When a Ga atom (with a share of the trapped electrons; neighbours O at 1.83, 1.86 and 1.91 Å; nearest metal Ga at 2.63 Å; 1.59 Å from the defect) at an O vacancy (charge 0; the missing O was bonded to 3 Ga; nearest metals Ga at 1.4 Å, Ga at 1.6 Å, Ga at 2.0 Å, Zn at 3.4 Å and Ga at 3.5 Å) in amorphous Ga-Zn oxide (Ga:Zn = 2:1) is calculated with r2SCAN meta-GGA (remark: not checked against measurements; a learned potential made the glass; with the core hole its sign may differ), the initial-state Ga 1s core-level shift (CLS) from the mean Ga binding energy in the defect-free film is -0.04 eV and the change in the atom's initial-state Ga 1s binding energy on introducing the defect is 0.35 eV. When a Ga atom (bonded to 4 O; to 5 O without the defect; 3.83 Å from the defect) at interstitial H (charge -1; as a hydroxyl; nearest metals Ga at 2.3 Å, Ga at 2.5 Å, Ga at 2.6 Å, Ga at 2.7 Å and Ga at 2.7 Å) in amorphous In-Ga oxide (In:Ga = 1:5) is calculated with r2SCAN meta-GGA (remark: not checked against measurements; a learned potential made the glass; metals trap two of the electrons, and in HSE06 such forms are almost never as stable as charge +1; includes a lasting rearrangement of the glass; without the cell's charged background, about 0.2 eV higher per unit of positive charge; with the core hole its sign may differ), the initial-state Ga 1s core-level shift (CLS) from the mean Ga binding energy in the defect-free film is 0.25 eV and the change in the atom's initial-state Ga 1s binding energy on introducing the defect is 0.36 eV. We ran r2SCAN meta-GGA on a Ga atom (bonded to 4 O; 3.98 Å from the defect) at interstitial H (charge +1; as a hydroxyl; nearest metals In at 2.7 Å, In at 2.8 Å, Zn at 2.9 Å, Zn at 2.9 Å and Ga at 3.1 Å) in amorphous In-Ga-Zn-O (In:Ga:Zn = 1:1:2) (remark: not checked against measurements; a learned potential made the glass; without the cell's charged background, about 0.2 eV higher per unit of positive charge; with the core hole its sign may differ) and found that its initial-state Ga 1s core-level shift (CLS) from the mean Ga binding energy in the defect-free film is -0.12 eV and its change in the atom's initial-state Ga 1s binding energy on introducing the defect is 0.06 eV. When a Ga atom (bonded to 5 O; 3.25 Å from the defect) at interstitial H (charge -1; as H on metal; nearest metals Ga at 1.5 Å, Ga at 2.5 Å, Ga at 2.8 Å, Ga at 3.0 Å and Ga at 3.2 Å) in amorphous Ga2O3 is calculated with r2SCAN meta-GGA (remark: not checked against measurements; a learned potential made the glass; usually not the lowest form at this charge; includes a lasting rearrangement of the glass; without the cell's charged background, about 0.2 eV higher per unit of positive charge; with the core hole its sign may differ), the initial-state Ga 1s core-level shift (CLS) from the mean Ga binding energy in the defect-free film is 0.17 eV and the change in the atom's initial-state Ga 1s binding energy on introducing the defect is 0.09 eV. When a Ga atom (bonded to 4 O; 3.28 Å from the defect) at an O vacancy holding one H (charge -1; as H on metal; the missing O was bonded to 1 In, 1 Ga and 1 Zn; nearest metals Zn at 1.7 Å, In at 2.0 Å, Ga at 2.6 Å, Ga at 3.4 Å and Ga at 3.6 Å) in a-InGaZnO4 model prepared by cooling at 3 K/ps is calculated with r2SCAN meta-GGA (remark: not checked against measurements; a learned potential made the glass; metals trap two of the electrons, and in HSE06 such forms are almost never as stable as charge +1; without the cell's charged background, about 0.2 eV higher per unit of positive charge; with the core hole its sign may differ), the initial-state Ga 1s core-level shift (CLS) from the mean Ga binding energy in the defect-free film is -0.12 eV and the change in the atom's initial-state Ga 1s binding energy on introducing the defect is -0.02 eV. We ran r2SCAN meta-GGA on a Ga atom (bonded to 4 O; 3.94 Å from the defect) at interstitial H (charge +1; as a hydroxyl; nearest metals Ga at 2.4 Å, Zn at 2.5 Å, Zn at 2.5 Å, Zn at 2.7 Å and Zn at 2.7 Å) in amorphous GaZnO_x (Ga/Zn = 1/2) (remark: not checked against measurements; a learned potential made the glass; includes a lasting rearrangement of the glass; without the cell's charged background, about 0.2 eV higher per unit of positive charge; with the core hole its sign may differ) and found that its initial-state Ga 1s core-level shift (CLS) from the mean Ga binding energy in the defect-free film is -0.25 eV and its change in the atom's initial-state Ga 1s binding energy on introducing the defect is -0.06 eV. When a Ga atom (bonded to 4 O; to 5 O without the defect; 2.43 Å from the defect) at an O vacancy (charge 0; the missing O was bonded to 2 Ga and 1 Zn; nearest metals Ga at 1.3 Å, Zn at 1.8 Å, Ga at 2.4 Å, Ga at 2.9 Å and Zn at 3.5 Å) in amorphous GaZnO_x (Ga/Zn = 5/1) is calculated with r2SCAN meta-GGA (remark: not checked against measurements; a learned potential made the glass; with the core hole its sign may differ), the initial-state Ga 1s core-level shift (CLS) from the mean Ga binding energy in the defect-free film is 0.25 eV and the change in the atom's initial-state Ga 1s binding energy on introducing the defect is 0.25 eV. We ran r2SCAN meta-GGA on a Ga atom (bonded to 4 O; 2.77 Å from the defect) at interstitial H (charge -1; as H on metal; nearest metals In at 1.9 Å, In at 2.2 Å, Ga at 2.8 Å, Zn at 2.9 Å and In at 2.9 Å) in amorphous In-Ga-Zn-O (In:Ga:Zn = 3:1:1) (remark: not checked against measurements; a learned potential made the glass; usually not the lowest form at this charge; without the cell's charged background, about 0.2 eV higher per unit of positive charge; with the core hole its sign may differ) and found that its initial-state Ga 1s core-level shift (CLS) from the mean Ga binding energy in the defect-free film is 0.22 eV and its change in the atom's initial-state Ga 1s binding energy on introducing the defect is -0.03 eV. We ran r2SCAN meta-GGA on a Ga atom (bonded to 4 O; 3.40 Å from the defect) at interstitial H (charge -1; as H on metal; nearest metals Ga at 1.7 Å, In at 2.1 Å, Ga at 2.5 Å, Ga at 3.1 Å and Ga at 3.4 Å) in amorphous InGaO_x (In/Ga = 1/2) (remark: not checked against measurements; a learned potential made the glass; usually not the lowest form at this charge; without the cell's charged background, about 0.2 eV higher per unit of positive charge; with the core hole its sign may differ) and found that its initial-state Ga 1s core-level shift (CLS) from the mean Ga binding energy in the defect-free film is -0.12 eV and its change in the atom's initial-state Ga 1s binding energy on introducing the defect is -0.22 eV. We ran r2SCAN meta-GGA on a Ga atom (bonded to 4 O; 3.91 Å from the defect) at interstitial H (charge -1; as a hydroxyl; nearest metals Ga at 2.4 Å, In at 2.5 Å, In at 2.6 Å, Ga at 2.6 Å and Ga at 2.8 Å) in amorphous InGaO_x (In/Ga = 1/1) (remark: not checked against measurements; a learned potential made the glass; it may ionize in a larger cell; metals trap two of the electrons, and in HSE06 such forms are almost never as stable as charge +1; includes a lasting rearrangement of the glass; without the cell's charged background, about 0.2 eV higher per unit of positive charge; with the core hole its sign may differ) and found that its initial-state Ga 1s core-level shift (CLS) from the mean Ga binding energy in the defect-free film is -0.15 eV and its change in the atom's initial-state Ga 1s binding energy on introducing the defect is -0.03 eV. We ran r2SCAN meta-GGA on a Ga atom (bonded to 4 O; 3.65 Å from the defect) at interstitial H (charge -1; as H on metal; nearest metals Zn at 1.6 Å, Zn at 1.8 Å, Zn at 3.1 Å, Zn at 3.2 Å and Ga at 3.3 Å) in amorphous GaZnO_x (Ga/Zn = 1/5) (remark: not checked against measurements; a learned potential made the glass; usually not the lowest form at this charge; without the cell's charged background, about 0.2 eV higher per unit of positive charge; with the core hole its sign may differ) and found that its initial-state Ga 1s core-level shift (CLS) from the mean Ga binding energy in the defect-free film is 0.01 eV and its change in the atom's initial-state Ga 1s binding energy on introducing the defect is -0.13 eV. We ran r2SCAN meta-GGA on a Ga atom (bonded to 5 O; 3.89 Å from the defect) at an O vacancy holding one H (charge +1; as H on metal; the missing O was bonded to 2 Ga and 1 Zn; nearest metals Zn at 1.6 Å, Ga at 1.7 Å, Ga at 3.1 Å, Ga at 3.1 Å and Ga at 3.3 Å) in amorphous In-Ga-Zn-O (In:Ga:Zn = 1:4:1) (remark: not checked against measurements; a learned potential made the glass; without the cell's charged background, about 0.2 eV higher per unit of positive charge; with the core hole its sign may differ) and found that its initial-state Ga 1s core-level shift (CLS) from the mean Ga binding energy in the defect-free film is -0.30 eV and its change in the atom's initial-state Ga 1s binding energy on introducing the defect is -0.09 eV.